Simulation summary

Task: estimate the r2SCAN+U result for trigonal barium nickel iridium oxide BaNiIrO$_6$ (P312, trigonal).
Answer: electrons per atom (filled shells, Ba 5p) 5.9, band centre from the valence band top (filled shells, Ba 5p) -10.97 eV, electrons per atom (filled shells, Ni 3d) 7.9, band centre from the valence band top (filled shells, Ni 3d) -4.23 eV, electrons per atom (filled shells, Ir 5d) 6.0 and band centre from the valence band top (filled shells, Ir 5d) -4.94 eV

Task: estimate the r2SCAN+rVV10 result for rhombohedral rubidium strontium magnesium iodide Rb$_2$SrMgI$_6$ (R-3, rhombohedral).
Answer: mean Bader charge (Rb) 0.85 e, mean Bader charge (Sr) 1.54 e, mean Bader charge (Mg) 1.69 e and mean Bader charge (I) -0.82 e